{"compound": "amorphous HfO2 surface with an OH density of 6.7 nm⁻²", "system": "reaction [C5H9O2]* + HfCp(NMe2)3 → NMe2* + [C5H9O2]Hf(C5H5)(NMe2)2* (HfCp(NMe2)3 = (cyclopentadienyl)tris(dimethylamido)hafnium) at a full inhibitor layer of pivalic acid (bound by tBuCOOH + OH* → C5H9O2* + H2O; 3.3 per nm²), less one molecule per cell,, 1.19 nm² cell", "method": "ωB97M-V//r2SCAN+rVV10", "remark": "not checked against measurements; a product has no bond to the surface, and might desorb; one patch of a glass that a learned potential made", "ΔEr for forming the adsorbed products from the non-interacting reactants [eV]": -1.00}
{"compound": "amorphous La2O3 network", "system": "reaction La-O + HF → La-F + H-O of one molecule with one La-O bond, mean over 3 typical bonds", "method": "rev-vdW-DF2 on r2SCAN+rVV10 geometries", "remark": "the same calculation in r2SCAN+rVV10 missed its lab check on reaction energies; a learned potential made the glass; the search is unsure in glasses with a metal; at some sites the attacked bond doesn't fully break", "ΔE_rxn (vs. free molecule + empty glass, negative = favourable) [eV]": -1.31}
{"compound": "dissociation of adsorbed TiF into adsorbed Ti and F on Al-terminated Al3Ti(110)", "method": "RPBE//rev-vdW-DF2", "remark": "this method puts whole depositions too far uphill", "reaction energy for separately adsorbed reactants and products [eV]": 1.05}
{"compound": "Si(100)-(2×1):H with one H per dimer atom", "system": "reaction Si-H* + HfCl4 → Si-Cl* + HfHCl3, 1.18 nm² cell", "method": "r2SCAN+rVV10", "remark": "not checked against measurements", "ΔEr for forming the adsorbed products from the non-interacting reactants [eV]": 0.51, "ΔE_rxn (separated reactants → separated products) [eV]": 1.20, "energy required to desorb the gaseous product [eV]": 0.69}